According to MACE-MPA-0 (machine-learned potential), MoSeTe [#164] (remark: doubtful: it includes the strain energy of another functional's geometry) has an energy relative to the P-6m2 ordering with 0% unlike pairs of 2.611 meV per atom.

At the PBE+D3(BJ) level, TiSSe [#186] shows an energy relative to the P-6m2 ordering with 0% unlike pairs of -15.53 meV per atom.